| Crystal | System | Theory | Remark | Result |
|---|---|---|---|---|
| the aqueous cleavage of the Si-H bond of Si(OSiH3)3-H (a cluster model of silicon's native oxide) by HF with acetic acid | 3 further explicit waters, etchant at 1 mol/L, its parts already together, associative path | ωB97M-V/SMD//B3LYP-D4 | this method missed its lab check | ΔGRC relative to isolated reactants (T = 25 °C) 36.0 kJ/mol; Gibbs energy of activation Δ‡G for TS1 measured from the isolated reactants (formation of the Si-F bond, 25 °C) 63.1 kJ/mol; free energy of the adduct intermediate relative to the isolated reactants at 25 °C 47.2 kJ/mol; G_rel of the second TS (Si–H bond rupture with H transfer, 25 °C, zero at the isolated reactants) 80.9 kJ/mol; ΔGPC relative to isolated reactants (T = 25 °C) -70.8 kJ/mol |
| the aqueous cleavage of the Nb-O bond of NbO(OH)2-ONbO(OH)2 (a cluster model of Nb2O5) by H2O2 (keeping its O-O bond) | 3 further explicit waters, etchant at 1 mol/L, a path on which the metal first binds the new group | r2SCAN-D4/SMD//B3LYP-D4 | this method missed its lab check; includes the metal's uptake of water; the metal may hold too few waters; forms with a further bridge, which can be much lower, were left out | ΔGRC relative to isolated reactants (T = 25 °C) -4.3 kJ/mol; relative free energy ΔG of IM1 at 25 °C (bond still intact, new ligand other than water at the metal centre, separated reactants taken as zero) -13.0 kJ/mol; free energy of the hydrogen-transfer transition state TS2 with respect to the isolated reactants at 25 °C -7.9 kJ/mol; ΔG(IM2) relative to isolated reactants (bond unbroken, new metal-bound group other than H₂O, T = 25 °C) -15.5 kJ/mol; G_rel of intermediate 3 (bond intact, new non-H2O ligand on metal, zero at separated reactants, 25 °C) -26.2 kJ/mol; ΔGPC relative to isolated reactants (T = 25 °C) -31.5 kJ/mol |
| hydrolytic Zr–N bond cleavage with H3O⁺ in acidic aqueous solution (oxidised zirconium nitride surface modelled as a Zr(OH)3-NH2 cluster) | reactants plus 3 explicit H2O, etchant conc. 1 M, hydrolysis route | r2SCAN-D4/SMD//B3LYP-D4 | this method missed its lab check; includes the metal's uptake of water; the metal may hold too few waters | ΔGRC relative to isolated reactants (T = 25 °C) -118.1 kJ/mol; Gibbs energy of activation Δ‡G from separated reactants (zirconium–nitrogen bond cleavage, T = 25 °C) -69.1 kJ/mol; ΔGPC relative to isolated reactants (T = 25 °C) -110.3 kJ/mol |
| HF2⁻-mediated Ge–O cleavage of GeF3-OSiH3, a cluster model of oxidized SiGe, in aqueous solution | 3 added explicit waters, c(etchant) = 1 mol/L, along the associative path | ωB97M-V/C-PCM//B3LYP-D4 | this method missed its lab check | ΔGRC relative to isolated reactants (T = 25 °C) 40.1 kJ/mol; Gibbs free energy of the first intermediate (adduct) relative to the separated reactants at 25 °C -54.2 kJ/mol; ΔG‡ of TS2 (Ge–F bond making with H transfer, 25 °C) measured from the separated reactants -47.7 kJ/mol; G(INT2, adduct) − G(separated reactants) at 25 °C -81.3 kJ/mol; Gibbs free energy of the third intermediate (adduct) relative to the separated reactants at 25 °C -92.0 kJ/mol; ΔG(isolated reactants → Ge–O cleavage TS4) at 25 °C -46.6 kJ/mol |
| Si–Si bond cleavage by water in the Si cluster model SiH2(OH)-SiF3 in the aqueous phase | associative pathway in pure water, 3 extra explicit H2O | r2SCAN-D4/SMD//B3LYP-D4 | this method missed its lab check | ΔGRC relative to isolated reactants (T = 25 °C) 9.3 kJ/mol; Gibbs free energy of the first intermediate (adduct) relative to the separated reactants at 25 °C 29.5 kJ/mol; G(INT2, adduct) − G(separated reactants) at 25 °C 47.1 kJ/mol; G_rel of intermediate 3 (bond cleaved, new substituent on the central atom, 25 °C, zero at isolated reactants) 38.5 kJ/mol; ΔGPC relative to isolated reactants (T = 25 °C) -96.1 kJ/mol |
| aqueous oxidation of the Si-H bond of Si(AsH2)(SiH3)(OH)-H (a cluster model of silicon with arsenic) by peracetic acid | one-step oxidation, [etchant] = 1 M, 3 extra explicit H2O | ωB97M-V/SMD//B3LYP-D4 | this method missed its lab check | ΔGRC relative to isolated reactants (T = 25 °C) 17.1 kJ/mol; Gibbs energy of the transition state relative to the separated reactants (Si-O forms, H-O forms, Si-H breaks, O-O breaks and H transfer, 25 °C) 116.1 kJ/mol; ΔGPC relative to isolated reactants (T = 25 °C) -428.7 kJ/mol |
| P–O hydrolysis of PO(OH)2-OPO(OH)2 (PSG cluster model) in pure water | 3 additional explicit water molecules, pure water, direct pathway without an adduct | ωB97M-V/SMD//B3LYP-D4 | this method missed its lab check | ΔGRC relative to isolated reactants (T = 25 °C) -39.1 kJ/mol; Gibbs free energy of the transition state (P–O formation, P–O cleavage and 3 H transfers) relative to the separated reactants at 25 °C 64.3 kJ/mol; ΔGPC relative to isolated reactants (T = 25 °C) -63.0 kJ/mol |
| reaction SiH(SiH3)(OH)-SiH3 + OH⁻ (Si-Si cleavage, aqueous, Si cluster model) | 3 added explicit waters, c(etchant) = 1 mol/L, along the associative path | ωB97M-V/SMD//B3LYP-D4 | this method missed its lab check | ΔGRC relative to isolated reactants (T = 25 °C) -14.3 kJ/mol; Gibbs energy of activation Δ‡G for TS1 measured from the isolated reactants (formation of the Si-O bond, 25 °C) 34.5 kJ/mol; Gibbs free energy of the first intermediate (adduct) relative to the separated reactants at 25 °C 12.9 kJ/mol; Gibbs free energy of TS2 (Si–Si bond cleavage) relative to the separated reactants at 25 °C 13.5 kJ/mol; relative free energy of the bond-cleaved second intermediate bearing a new group on its center (25 °C, sum of isolated reactants set to zero) -8.1 kJ/mol; Gibbs energy ΔG of transition state 3 (hydrogen transfer step) with respect to infinitely separated reactants at 25 °C -2.5 kJ/mol |